With PBEsol, we obtain for GaHg2AgS4 in I-42m, #121 a C44 of 25.18 GPa, a max. Γ phonon freq. (computed cell) of 326.2 cm-1, a Poisson's ratio from the Hill-averaged bulk and shear moduli of 0.372, a longitudinal wave velocity of the polycrystalline aggregate of 3.766 km/s, an isotropic aggregate V_S of 1.700 km/s and a Debye temperature (elastic) of 200.2 K.
Calculations on Cu2RhMg3 in P-3m1, #164 with PET-OMAD-S (machine-learned potential) yield a C44 of 27.16 GPa, a Poisson's ratio from the Hill-averaged bulk and shear moduli of 0.347, a longitudinal wave velocity of the polycrystalline aggregate of 4.724 km/s, an isotropic aggregate V_S of 2.287 km/s and a Debye temperature (elastic) of 311.0 K.
Calculations on MnSc2Ge2 in P4/mbm, #127 with PET-OMat-S (machine-learned potential) (remark: not the ground state) yield a C44 of 82.00 GPa, a Poisson's ratio from the Hill-averaged bulk and shear moduli of 0.192, a longitudinal wave velocity of the polycrystalline aggregate of 5.571 km/s, an isotropic aggregate V_S of 3.441 km/s and a Debye temperature (elastic) of 434.4 K.
With MACE-MPA-0 (machine-learned potential), we obtain for Ag2In2Sn in P4/mbm a C44 of 8.45 GPa, a Poisson's ratio from the Hill-averaged bulk and shear moduli of 0.423, a longitudinal wave velocity of the polycrystalline aggregate of 2.689 km/s, an isotropic aggregate V_S of 0.981 km/s and a Debye temperature (elastic) of 116.4 K.
Calculations on Ni2CoWSi5 in P3m1, #156 with MACE-MPA-0 (machine-learned potential) yield a C44 of 72.30 GPa, a Poisson's ratio from the Hill-averaged bulk and shear moduli of 0.358, a longitudinal wave velocity of the polycrystalline aggregate of 6.002 km/s, an isotropic aggregate V_S of 2.821 km/s and a Debye temperature (elastic) of 396.1 K.
With MACE-MPA-0 (machine-learned potential), we obtain for FeMnCo2Ni8 in P-31m a C44 of 67.16 GPa, a max. Γ phonon freq. (computed cell) of 265.5 cm-1, a Poisson's ratio from the Hill-averaged bulk and shear moduli of 0.306, a longitudinal wave velocity of the polycrystalline aggregate of 5.788 km/s, an isotropic aggregate V_S of 3.059 km/s and a Debye temperature (elastic) of 455.0 K.
With MACE-MPA-0 (machine-learned potential), we obtain for RuLaSbO6 in P312, #149 a C44 of 50.12 GPa, a Poisson's ratio from the Hill-averaged bulk and shear moduli of 0.339, a longitudinal wave velocity of the polycrystalline aggregate of 5.545 km/s, an isotropic aggregate V_S of 2.740 km/s and a Debye temperature (elastic) of 379.0 K.
With PET-MAD-S 1.6 (machine-learned potential), we obtain for Tl2MgSiSe4 in I-42m, #121 a C44 of 7.07 GPa, a Poisson's ratio from the Hill-averaged bulk and shear moduli of 0.323, a longitudinal wave velocity of the polycrystalline aggregate of 2.667 km/s, an isotropic aggregate V_S of 1.365 km/s and a Debye temperature (elastic) of 151.7 K.
With PET-OMat-S (machine-learned potential), we obtain for Nb5Ta4 in P-3m1, #164 a C44 of 27.67 GPa, a Poisson's ratio from the Hill-averaged bulk and shear moduli of 0.452, a longitudinal wave velocity of the polycrystalline aggregate of 4.069 km/s, an isotropic aggregate V_S of 1.206 km/s and a Debye temperature (elastic) of 155.4 K.
With SevenNet-0 (machine-learned potential), we obtain for InPt2Ba in R-3m, #166 a C44 of 13.24 GPa, a Poisson's ratio from the Hill-averaged bulk and shear moduli of 0.351, a longitudinal wave velocity of the polycrystalline aggregate of 3.138 km/s, an isotropic aggregate V_S of 1.504 km/s and a Debye temperature (elastic) of 169.8 K.
Calculations on Ga2Zn2Y in I4/mmm, #139 with HSEsol yield a C44 of 54.41 GPa and a Poisson's ratio from the Hill-averaged bulk and shear moduli of 0.271.
With MACE-MPA-0 (machine-learned potential), we obtain for SrScHfPt2 in I-4m2 a C44 of 31.44 GPa, a Poisson's ratio from the Hill-averaged bulk and shear moduli of 0.325, a longitudinal wave velocity of the polycrystalline aggregate of 3.539 km/s, an isotropic aggregate V_S of 1.801 km/s and a Debye temperature (elastic) of 208.2 K.
With rVV10, we obtain for PbSnO3 in R-3, #148 (remark: doubtful: it relaxed to a cell whose proportions differ from the given one's by over 8%) a C44 of 27.21 GPa and a Poisson's ratio from the Hill-averaged bulk and shear moduli of 0.291.
Calculations on NiAg2Cu4 in R3m with EAM (force field) yield a C44 of 31.04 GPa, a Poisson's ratio from the Hill-averaged bulk and shear moduli of 0.383, a longitudinal wave velocity of the polycrystalline aggregate of 4.121 km/s, an isotropic aggregate V_S of 1.793 km/s and a Debye temperature (elastic) of 252.6 K.
With PET-MAD-S 1.6 (machine-learned potential), we obtain for MgCdZn2Te4 in P3m1 a C44 of 13.53 GPa, a Poisson's ratio from the Hill-averaged bulk and shear moduli of 0.316, a longitudinal wave velocity of the polycrystalline aggregate of 3.521 km/s, an isotropic aggregate V_S of 1.827 km/s and a Debye temperature (elastic) of 192.9 K.
With PET-OMat-S (machine-learned potential), we obtain for Cu2Co5 in P3m1, #156 a C44 of 59.08 GPa and a Poisson's ratio from the Hill-averaged bulk and shear moduli of 0.303.
Calculations on Hg5Se2Te3 in I-4m2, #119 with Stillinger-Weber (force field) yield a C44 of 19.25 GPa, a Poisson's ratio from the Hill-averaged bulk and shear moduli of 0.345, a longitudinal wave velocity of the polycrystalline aggregate of 2.857 km/s, an isotropic aggregate V_S of 1.389 km/s and a Debye temperature (elastic) of 147.3 K.
With PET-OMat-S+D3(BJ) (machine-learned potential), we obtain for Ga4NAs2Sb in I-42m a C44 of 61.14 GPa, a Poisson's ratio from the Hill-averaged bulk and shear moduli of 0.257, a longitudinal wave velocity of the polycrystalline aggregate of 4.924 km/s, an isotropic aggregate V_S of 2.815 km/s and a Debye temperature (elastic) of 340.4 K.
Calculations on CsKO8Cl2 in R-3m with SevenNet-l3i5 (machine-learned potential) yield a C44 of 6.23 GPa, a Poisson's ratio from the Hill-averaged bulk and shear moduli of 0.350, a longitudinal wave velocity of the polycrystalline aggregate of 2.572 km/s, an isotropic aggregate V_S of 1.237 km/s and a Debye temperature (elastic) of 156.1 K.
Calculations on Au7Cu2 in P-31m, #162 with PET-OMAD-S (machine-learned potential) yield a C44 of 25.62 GPa, a max. Γ phonon freq. (computed cell) of 171.9 cm-1, a Poisson's ratio from the Hill-averaged bulk and shear moduli of 0.430, a longitudinal wave velocity of the polycrystalline aggregate of 3.301 km/s, an isotropic aggregate V_S of 1.156 km/s and a Debye temperature (elastic) of 155.6 K.
Calculations on Cu3Ta4 in P6/mmm, #191 with EAM (force field) yield a C44 of 5.01 GPa, a Poisson's ratio from the Hill-averaged bulk and shear moduli of 0.402, a longitudinal wave velocity of the polycrystalline aggregate of 3.339 km/s, an isotropic aggregate V_S of 1.350 km/s and a Debye temperature (elastic) of 183.1 K.
Calculations on Al3Cu2Sc in P6/mmm, #191 with PET-OMat-S (machine-learned potential) yield a C44 of 72.00 GPa and a Poisson's ratio from the Hill-averaged bulk and shear moduli of 0.221.
Calculations on Mo2V3 in R-3m, #166 with PET-MAD-S 1.6 (machine-learned potential) yield a C44 of 76.33 GPa, a Poisson's ratio from the Hill-averaged bulk and shear moduli of 0.330, a longitudinal wave velocity of the polycrystalline aggregate of 5.768 km/s, an isotropic aggregate V_S of 2.907 km/s and a Debye temperature (elastic) of 400.1 K.
Calculations on Pd3Pt3Mo in P6_3/m, #176 with PET-OMAD-S (machine-learned potential) yield a C44 of 60.12 GPa, a Poisson's ratio from the Hill-averaged bulk and shear moduli of 0.361, a longitudinal wave velocity of the polycrystalline aggregate of 4.635 km/s, an isotropic aggregate V_S of 2.159 km/s and a Debye temperature (elastic) of 295.5 K.
Calculations on ScGaO3 in R3c, #161 with r2SCAN yield a C44 of 79.95 GPa, a Poisson's ratio from the Hill-averaged bulk and shear moduli of 0.312, a longitudinal wave velocity of the polycrystalline aggregate of 7.782 km/s, an isotropic aggregate V_S of 4.068 km/s and a Debye temperature (elastic) of 615.1 K.
With MACE-MPA-0 (machine-learned potential), we obtain for V7Sn in I4/mmm a C44 of 43.42 GPa, a Poisson's ratio from the Hill-averaged bulk and shear moduli of 0.362, a longitudinal wave velocity of the polycrystalline aggregate of 5.754 km/s, an isotropic aggregate V_S of 2.677 km/s and a Debye temperature (elastic) of 370.0 K.
Calculations on V4Cr5 in I4/mmm with PET-OMat-S (machine-learned potential) yield a C44 of 35.55 GPa, a Poisson's ratio from the Hill-averaged bulk and shear moduli of 0.372, a longitudinal wave velocity of the polycrystalline aggregate of 6.401 km/s, an isotropic aggregate V_S of 2.889 km/s and a Debye temperature (elastic) of 420.3 K.
With PET-MAD-S 1.6 (machine-learned potential), we obtain for ZnAgBa4 in P4/mmm, #123 a C44 of 7.49 GPa and a Poisson's ratio from the Hill-averaged bulk and shear moduli of 0.284.
With PET-OMAD-S (machine-learned potential), we obtain for Pt8Ta in I4/mmm, #139 a C44 of 115.3 GPa, a Poisson's ratio from the Hill-averaged bulk and shear moduli of 0.347, a longitudinal wave velocity of the polycrystalline aggregate of 4.248 km/s, an isotropic aggregate V_S of 2.054 km/s and a Debye temperature (elastic) of 277.8 K.
Calculations on KCsO8Br2 in R-3m, #166 with HSE06 yield a C44 of 4.50 GPa, a Poisson's ratio from the Hill-averaged bulk and shear moduli of 0.345, a longitudinal wave velocity of the polycrystalline aggregate of 2.322 km/s, an isotropic aggregate V_S of 1.129 km/s and a Debye temperature (elastic) of 140.0 K.
With PET-OMat-S+D3(BJ) (machine-learned potential), we obtain for SnCu2Cl6 in R-3, #148 a C44 of 8.46 GPa and a Poisson's ratio from the Hill-averaged bulk and shear moduli of 0.248.
With PET-MAD-S 1.6 (machine-learned potential), we obtain for Ag3Au2 in R-3m, #166 a C44 of 24.14 GPa, a Poisson's ratio from the Hill-averaged bulk and shear moduli of 0.381, a longitudinal wave velocity of the polycrystalline aggregate of 3.242 km/s, an isotropic aggregate V_S of 1.422 km/s and a Debye temperature (elastic) of 184.0 K.